Ba<sub>8</sub>ZnHg<sub>3</sub>As<sub>2</sub>P<sub>6</sub> [P1]
functional: SevenNet-0 (machine-learned potential)
remark: doubtful: it relaxed to a cell whose proportions differ from the given one's by over 8%
bulk modulus K: 33 GPa